Simulation summary

optB88-vdW//rev-vdW-DF2 predicts that the reaction MoH2Cp2* + O* → MoH2(cyclo[CCHCHCHCH])(Cp)* + OH* on Mo(321) precovered with 10.8 O per nm² (1.67 nm² cell) (remark: the same calculation in rev-vdW-DF2 missed its lab check on clean surfaces' barriers; the barrier may be far too high, as the path may not begin at the reactant's lowest pose; the clean surface's cell may differ in width; it binds differently on the clean surface) has a ΔE$_{TS}$ relative to the clean surface (gas-phase reference for both) of 3.46 eV.
r2SCAN+rVV10//rev-vdW-DF2 gives the reaction Ru(tmm)(CO)3(g) + 6 AlH3(N(CH3)3)(g) → RuAl6(s) + 6 N(CH3)3(g) + 4/3 CH3CHCH2(g) + 3 CO(g) + 8 H2(g) (tmm: trimethylenemethane) (remark: this method missed its lab check, putting depositions too far uphill) a ΔE$_{elec}$ of reaction of -0.28 eV, a Gibbs reaction energy at 200 °C, all gases at 1 bar each of -7.58 eV, a Gibbs reaction energy at 300 °C, all gases at 1 bar each of -9.01 eV and a Gibbs reaction energy at 400 °C, all gases at 1 bar each of -10.46 eV.
r²SCAN predicts that an O atom (bonded to 1 In and 2 Ga; 3.18 Å from the defect) at interstitial H (charge +1; as a hydroxyl; nearest metals Ga at 2.5 Å, Ga at 2.6 Å, In at 2.8 Å, Ga at 2.8 Å and Ga at 2.8 Å) in amorphous In-Ga oxide (In:Ga = 1:5) (remark: not checked against measurements; a learned potential made the glass; includes a lasting rearrangement of the glass; without the cell's charged background, about 0.2 eV higher per unit of positive charge; with the core hole its sign may differ) has an initial-state ΔBE(O 1s) vs. the O mean in the defect-free film of 0.34 eV and a change in the atom's initial-state O 1s binding energy on introducing the defect of -0.03 eV.
RPBE on r2SCAN geometries gives one impact of a neutral 25 eV Ar atom on fluorinated monoclinic HfO2(-111), with 18.3 F per nm² (incident at 55° from the normal, on a line that passes 1.61 Å from F 1.2 Å above the top and 1.79 Å from F 0.3 Å above the top, slab at 0 K) (remark: not checked against measurements; one trajectory, not a mean; too near zero to tell its sign) a ΔE from the pre-impact slab and free projectile to the relaxed slab and everything that left it, at rest of -0.19 eV.
r²SCAN predicts that an SnS-type monolayer of SnSiSe2 (Si and Se above, Sn and Se below) (relaxed from a polar start) (remark: not checked against measurements; another form is lower than the polar one) has an energy of the valence band top measured from the vacuum level above of -5.597 eV and a conduction band minimum relative to the top vacuum level of -4.404 eV.
HSE gives the S-C pair (S$_\text{O}$–C$_\text{O}$) in low quartz (silica) (in its lowest form at each charge) (remark: not checked against measurements) a minimum principal component of the elastic dipole tensor for q = 0 (positive = expansive) of -4.7 eV, a median of the three elastic dipole tensor eigenvalues for the defect with charge 0 (positive when the crystal tends to expand) of 4.3 eV and an elastic dipole tensor, max. principal value (q = 0, > 0 for expansion) of 5.6 eV.
r2SCAN-D4/SMD//B3LYP-D4 gives F⁻ attack on a Zr(OH)$_{3}$-OZr(OH)$_{3}$ cluster representing ZrO$_{2}$ with Zr–O bond rupture in aqueous medium (6 further explicit waters, etchant at 1 mol/L, a path on which the metal first binds the new group) (remark: this method missed its lab check; the metal has fewer neighbors than in many solids, so may react far more easily than its film; the metal may hold too few waters; ωB97M-V's barriers on metals are below measured ones; forms with a further bridge, which can be much lower, were left out) an effective activation Gibbs energy at 25 °C (maximum rise above the lowest preceding minimum, reactants included) of 48.0 kJ mol⁻¹ and a log10 of the pseudo-first-order Eyring rate constant per bond in s⁻¹ at 25 °C and 1 mol/L etchant of 4.4.
r2SCAN with a full core hole gives an O atom (neighbours Ga at 1.86 Å (which has 4 O), Ga at 1.88 Å (5 O), Ga at 1.95 Å (5 O)) in amorphous Ga2O3 (defect-free, quenched sample 6, 1 eV broadening, energy scale calibrated to ZnO's measured peak) (remark: not checked against measurements; a learned potential made the glass) an O K-edge XAS peak cross-section (1st of 3 peaks) of 1.23 Mb, a σ$_{peak}$ (O K-edge, 2nd of 3 peaks) of 0.99 Mb and a σ$_{abs}$ at the 3rd of 3 O K-edge peaks of 0.62 Mb.
RPBE//r2SCAN+rVV10 gives the ligand transfer F* + Sn(acac)2 → acac* + SnF(acac), which hands acac to a top Al atom (originally bonded to 2 O and 2 F) on fluorinated α-Al$_{2}$O$_{3}$(0001) with 10.2 F/nm² (1.37 nm² cell) (remark: r2SCAN+rVV10 missed its lab check on barriers; a lower path may exist; the saddle covers only part of the step; the saddle may be that of another motion; the starting site has a lower form) an E(TS) − E(adsorbed state) of 0.12 eV, a transition state energy with respect to the separated reactants of 0.64 eV and an energy barrier of the back reaction from the adsorbed products of 1.02 eV.
HSE06-D3//r2SCAN+rVV10 predicts that ZrCl4 adsorbed on β-Si3N4(10-10) with 4.5 NH2 and 4.5 NH per nm² (coverage 0.76 per nm², intact) (remark: not checked against measurements) has a binding energy to the surface (negative if bound) of -2.35 eV.
r2SCAN ΔSCF on r2SCAN+rVV10 geometries predicts that a C atom (in C2H5; bonded to 3 H and C) of the adsorbed product of the step ZnEt2 → ZnEt* + Et* on bare Pd(111) surface (coverage 0.95 per nm²) (remark: not checked against measurements; the product may have lower forms) has a ΔBE (C 1s, adsorbate-free surface WF added) vs. C bonded to 3 H and C in DEZn gas of -1.28 eV, an initial-state part of the C 1s shift (relative to C bonded to 3 H and C in gaseous ZnEt2, after adding the adsorbate-free surface's work function) of 1.15 eV and a final-state (screening) part of the C 1s shift (relative to C bonded to 3 H and C in gaseous ZnEt2, after adding the adsorbate-free surface's work function) of -2.43 eV.
rev-vdW-DF2 predicts that an ordered monolayer of the alkene C9H10 (Si-H* + R-CH=CH2 → Si-CH2CH2R*, R = benzyl) on Si(111), with one H on each top Si atom (5.21 molecules per nm², 2 per cell) (remark: this kind of calculation missed its lab check; such changes were mostly too negative) has a work function change upon coating (vacuum level shift, no band bending) of -0.76 eV.